La8Nb7O22 (Ccc2), (010) surface, ending in half a plane of NbO2 over La2O2 | DFT (r2SCAN) | WF: 2.29 eV
Mg3PtO8B2 (C2/m, #12), (100)-oriented surface, terminated by O over Mg, O and B, from the bulk band edges | DFT (r2SCAN) | ionization potential: 6.68 eV
LiBa2ReN4 (P21/m), (10-1) surface, ending in Ba over Li, from the bulk band edges | DFT (r2SCAN) | conduction band minimum below the vacuum level: 0.62 eV
ZnGaInO4 (P2/m, #10), Mg-F pair (Mg_Zn–F_i), an ordered alloy | PBE0 (remark: Mg_Zn–F_i(+1) can rearrange into a lower defect; Mg_Zn–F_i can rearrange into a lower defect; the host may rearrange around Mg_Zn–F_i(+1); F_i(+1) can rearrange into a lower defect; F_i can rearrange into a lower defect) | complex binding energy for (Mg_Zn-F_i)• from Mg_Zn× + F_i• (positive if bound): 0.30 eV
quartz (SiO2) (P3221, #154), C-K pair (C_O–K_i) | DFT (r2SCAN) (remark: C_O–K_i(+2) may not be converged) | complex binding energy for (C_O-K_i)•• from C_O• + K_i• (positive if bound): 0.25 eV
ZnLa2BaO5 (I4/mcm, #140), (112)-oriented surface, terminated by a half-occupied layer of Zn2O2 over O, from the bulk band edges | hybrid DFT (HSE06) | conduction band minimum below the vacuum level: 0.85 eV
Tl2PtCl6 (Fm-3m), (110) surface, ending in 2 Cl over Tl2PtCl2 | r2SCAN+rVV10 | vertical relaxation of surface chlorine (negative towards the centre of the slab): -0.05 Å
NiZnAgF6 (C2/c, #15), (010)-oriented surface, terminated by Zn over 2 F and NiF2 | r2SCAN+U | vertical relaxation of surface zinc (negative towards the centre of the slab): -0.24 Å
Cd(H2PO3)2·H2O (P-1, #2), (010)-oriented surface, terminated by H over O, from the bulk band edges | r2SCAN+rVV10 | ionization potential: 7.84 eV
Ca3AlN3 (P21/c), (100) surface, ending in Ca over Ca and N | DFT (r2SCAN) | specific surface energy: 1.05 J/m2
Au3In (Pmmn), (001) surface, ending in 2 Au over AuIn | DFT (r2SCAN) | scalar surface stress ½ Tr f (positive if tensile): 3.0 N/m
Sc5SiO5 (C2/m), (110) surface, ending in half a plane of Sc over O | DFT (r2SCAN) | scalar surface stress ½ Tr f (positive if tensile): -0.4 N/m
CdCu2SiSe4 (I-42m, #121), (102)-oriented surface, terminated by Se over Cu2CdSiSe2 | DFT (r2SCAN) | specific surface energy: 0.44 J/m2
IrRhTi2As2 (Pm, #6), substitutional Te on the As site (Te_As), site 1a at 0.37 0 0.12 | r2SCAN with HSE06 band edges (remark: further charges may be stable) | (+/0) charge transition level above the VBM: 1.71 eV | (+/0) charge transition level below the CBM: 0.01 eV
Sc2S3 (R-3), (10-11) surface, ending in half a plane of Sc over S and S | DFT (r2SCAN) | vertical relaxation of surface scandium (negative towards the centre of the slab): -0.73 Å
Cu2Lu2O5 (Pna21, #33), (100)-oriented surface, terminated by a half-occupied layer of O over Cu, Lu, a half-occupied layer of O, O, 2 O, Lu, Cu, Cu, Lu, 2 O, O, 2 O, Lu, Cu, Cu, Lu, 2 O, O, 2 O, Lu, Cu, Cu, Lu, 2 O and O, from the bulk band edges | DFT (r2SCAN) | conduction band minimum below the vacuum level: 4.35 eV
GaAgTeS (I212121, #24), (011)-oriented surface, terminated by S over Ga, from the bulk band edges | hybrid DFT (HSE06) | ionization potential: 5.99 eV
BeK4P2 (R-3m, #166), substitutional Li on the Be site (Li_Be) | r2SCAN+rVV10 with HSE06 band edges (remark: further charges may be stable) | (0/-) charge transition level above the VBM: 1.11 eV | (0/-) charge transition level below the CBM: 0.77 eV
Na4OI2 (I4/mmm), (001) surface, ending in I over Na | DFT (r2SCAN) | vertical relaxation of surface iodine (negative towards the centre of the slab): 0.06 Å
HfO2 (Pca21, #29), Sc-Ta pair (Sc_Hf–Ta_Hf) | hybrid DFT (HSE06) (remark: some electrons of Sc_Hf–Ta_Hf(-5) may be the host's own; Sc_Hf–Ta_Hf(-5) may not be converged; some electrons of Ta_Hf(-4) may be the host's own) | complex binding energy for (Sc_Hf-Ta_Hf)′′′′′ from Sc_Hf′ + Ta_Hf′′′′ (positive if bound): -0.50 eV
ZnSe, Al-Li pair (Al_Zn–Li_Zn) | hybrid DFT (HSE06) | complex binding energy for (Al_Zn-Li_Zn)× from Al_Zn• + Li_Zn′ (positive if bound): 0.42 eV
CaN6 (Fddd, #70), (001)-oriented surface, terminated by a half-occupied layer of N over Ca | DFT (r2SCAN) | occupied surface-state level above the bulk VBM: 0.71 eV | scalar surface stress ½ Tr f (positive if tensile): -0.3 N/m
AgGa0.733Rh0.267O2 (R-3m, #166), random mixed crystal | hybrid DFT (HSE06) | calculated Eg (with SOC): 1.99 eV | calculated bowing parameter b of the energy gap: 1.59 eV
Cu2As (P4/nmm, #129), (100)-oriented surface, terminated by Cu2As over Cu2As | DFT (r2SCAN) | vertical relaxation of surface arsenic (negative towards the centre of the slab): 0.17 Å
SrLaGa3O7 (Cmm2), O vacancy, site 4d at 0.15 0 0.81 | r2SCAN with HSE06 band edges (remark: further charges may be stable) | ZPL energy for hole capture by the 0 charge state: 2.67 eV | Franck–Condon shift for hole capture at charge 0: 1.15 eV | average vibrational quantum for hole capture by a center of charge 0: 46 meV | lower bound on the Huang–Rhys factor S for hole capture in charge state 0: 24.7 | classical hole capture barrier from the configuration coordinate diagram (initial charge 0): 0.50 eV | luminescence band maximum for radiative capture of a hole by the defect with charge 0: 1.52 eV
Mg4Pd3Au (R-3m), (10-11) surface, ending in half a plane of Au over Mg | DFT (r2SCAN) | specific surface energy: 1.34 J/m2
ordered Hf0.5Zr0.5Se3 (Pm, #6) | r2SCAN+rVV10 | calculated single-layer band gap: 0.80 eV | calculated monolayer direct band gap: 1.01 eV | calculated SOC-included band gap Eg of the monolayer: 0.69 eV
Fe0.25Mn0.75Pd (P4/mmm, #123), random mixed crystal | DFT (r2SCAN) | formation energy: -0.39 eV atom⁻¹
Ir2S3 (Pbcn, #60), native Ir interstitial (Ir_i) | r2SCAN with HSE06 band edges | number of unpaired electrons in the +3 charge state: 0.00 | number of unpaired electrons in the +2 charge state: 1 | number of unpaired electrons in the +1 charge state: 0.00 | number of unpaired electrons in the 0 charge state: 1 | number of unpaired electrons in the -1 charge state: 0.00
CuPt-ordered In2AsP (R3m), P vacancy | r2SCAN+rVV10 with HSE06 band edges | number of unpaired electrons in the +1 charge state: 0.00 | number of unpaired electrons in the 0 charge state: 1 | number of unpaired electrons in the -1 charge state: 0.00
kesterite ZnAg2GeS4, Ag_Zn + Zn_Ag antisite pair, charge: 0 | DFT (r2SCAN) | formation energy of a close antisite pair: 0.57 eV
SnPbTe2 (R-3m, #166), Pb vacancy defect (v_Pb), in the growth that favours it most | r2SCAN+rVV10 with HSE06 band edges | E_f(q = 0, EF = E_VBM): 0.27 eV | E_f(q = -1, EF = E_VBM): 0.27 eV | E_f(q = -2, EF = E_VBM): 0.27 eV